DFT-PBEsol run on LiIO3 (P3), lead atom occupying a lithium lattice site, 1-in-6 replacement finished: substitution energy = 4.49 eV
DFT-r2SCAN run on CaMgAl4 (F-43m), Sr substituting for Ca, 1 in 8 finished: substitution energy = 0.43 eV
DFT (LDA) run on L21 MnCo2Si, niobium atom occupying a silicon lattice site, 1-in-8 replacement (remark: doubtful: it includes the strain energy of another functional's geometry) finished: substitution energy = 2.47 eV
DFT-PBEsol run on La8AsTe4S3 (R-3m), oxygen atom occupying a sulfur lattice site, 1-in-6 replacement finished: substitution energy = -0.26 eV
r2SCAN+D3(BJ) run on Sb4Se3Te3 (Cm), phosphorus atom occupying a tellurium lattice site (site 2 of 3), 1-in-9 replacement finished: substitution energy = 0.98 eV
optB88-vdW run on NbIr intermetallic (P4/mmm), tungsten atom occupying an iridium lattice site, 1-in-16 replacement (remark: doubtful: it includes the strain energy of another functional's geometry) finished: substitution energy = 2.01 eV
SCAN+rVV10 run on MgCd5SeTe5 (Pm), phosphorus atom occupying a tellurium lattice site (site 1 of 5), 1-in-10 replacement (remark: doubtful: it includes the strain energy of another functional's geometry) finished: substitution energy = 1.54 eV
DFT-PBEsol run on Ta4NiAl intermetallic (P4/mcc), gallium atom occupying an aluminum lattice site, 1-in-4 replacement finished: substitution energy = -0.47 eV
DFT-HSE06 run on AlB3N4 (P-43m), silicon atom occupying a boron lattice site, 1-in-12 replacement (remark: doubtful: it includes the strain energy of another functional's geometry) finished: substitution energy = 3.00 eV
DFT-HSE06 run on WNi6Ga intermetallic (P4/mmm), aluminum atom occupying a gallium lattice site, 1-in-4 replacement finished: substitution energy = -0.50 eV
SevenNet-0 (machine-learned potential) run on FeIr3 (P4/mmm), Pd substituting for Fe, 1 in 8 finished: substitution energy = 0.83 eV
DFT-r2SCAN run on In5GaAsSb5 (P3m1), tellurium atom occupying an arsenic lattice site, 1-in-4 replacement (remark: doubtful) finished: substitution energy = 0.10 eV